Task: estimate the SCAN+rVV10 result for RbKNaReO4 [I-4] (remark: doubtful: the cell and its end members may not have kept one structure).
Answer: RbK₂ReO₄–RbNa₂ReO₄ mixing energy (I-4 endmembers as reference) -14.93 meV/atom